DFT results

When GdVO4 (I41/amd) is measured, the density is 5.47 g/cm³ (single crystal). According to r2SCAN meta-GGA, scheelite GdVO$_4$ has a density of 6.18 g/cm³, an energy above competing phases of 22 meV/atom and a cohesive energy of 6.57 eV/atom.

According to r2SCAN+rVV10, Ba$_7$Zr(BO$_3$)$_6$ (space group R$\bar{3}$) has a density of 4.92 g/cm³, an energy above competing phases of -12 meV/atom and a cohesive energy of 6.60 eV/atom.

According to r2SCAN meta-GGA, Na$_8$Al$_6$Si$_6$O$_{24}$S (space group P23) has a density of 2.13 g/cm³, an energy above competing phases of 7 meV/atom and a cohesive energy of 5.73 eV/atom.

At the r2SCAN meta-GGA level, CsRbLiPO4 (space group Pnma) shows a density of 3.97 g/cm³ and a cohesive energy of 4.67 eV/atom.

In experiments on Li2PbGeS4 (I-42m), the density is 4.244 g/cm³ (tetragonal, 173 K, calculated from X-ray cell). According to r2SCAN meta-GGA, Li2PbGeS4 (space group I-42m) has a density of 4.18 g/cm³, an energy above competing phases of -14 meV/atom and a cohesive energy of 3.66 eV/atom.

According to r2SCAN meta-GGA, CeYN$_2$ (cerium yttrium nitride) (space group R$\bar{3}$m) has a density of 6.89 g/cm³, an energy above competing phases of 13 meV/atom, a cohesive energy of 6.23 eV/atom and a states at Fermi level of 0.45 per eV per atom.

According to r2SCAN meta-GGA, Ca7CdO8 (space group Fm-3m) has a density of 3.96 g/cm³, an energy above competing phases of 0 meV/atom and a cohesive energy of 5.38 eV/atom.

At the r2SCAN meta-GGA level, ordered Sr$_{0.25}$Ca$_{0.75}$O (space group Cmmm) shows a density of 3.86 g/cm³, an energy above competing phases of 29 meV/atom and a cohesive energy of 5.55 eV/atom.

In the lab, MnAl (τ (L1_0), P4/mmm) shows a density of 5.2 g/cm³. According to r2SCAN meta-GGA, the Mn-Al compound MnAl (space group Pmma) has a density of 4.87 g/cm³, an energy above competing phases of 17 meV/atom, a cohesive energy of 3.72 eV/atom and a states at Fermi level of 0.38 per eV per atom.

At the r2SCAN meta-GGA level, KTl3MnV2TeO12 (space group P1) shows a density of 5.80 g/cm³, an energy above competing phases of 27 meV/atom and a cohesive energy of 4.62 eV/atom.

At the r2SCAN meta-GGA level, LuPuO$_4$ (lutetium plutonium oxide) (space group I4$_1$/amd) shows a density of 10.99 g/cm³, an energy above competing phases of 21 meV/atom and a cohesive energy of 6.61 eV/atom.

At the r2SCAN+rVV10 level, Ba$_3$TaF$_{11}$ (barium tantalum fluoride) (space group Fmmm) shows a density of 5.52 g/cm³, an energy above competing phases of 19 meV/atom and a cohesive energy of 5.63 eV/atom.

At the r2SCAN+rVV10 level, Fe2SnSe5 (space group P-1) (no spin) shows a density of 6.81 g/cm³ and a cohesive energy of 3.67 eV/atom.

At the r2SCAN meta-GGA level, HfNbO4 (space group No. 14) (non-spin-polarized) shows a density of 7.76 g/cm³ and a cohesive energy of 7.28 eV/atom.

As measured, In2Se3 (orthorhombic) has a density of 5.67 g/cm³. As measured, In2Se3 (phase not stated) has a cohesive energy of 3.05 eV per atom (heats of formation). At the r2SCAN+rVV10 level, In2Se3 (space group Fddd) shows a density of 5.96 g/cm³, an energy above competing phases of 21 meV/atom and a cohesive energy of 3.32 eV/atom.

According to r2SCAN+rVV10, Ti$_{13}$W$_2$O$_{32}$ (titanium tungsten oxide) (space group C2) has a density of 4.63 g/cm³, an energy above competing phases of 27 meV/atom and a cohesive energy of 6.83 eV/atom.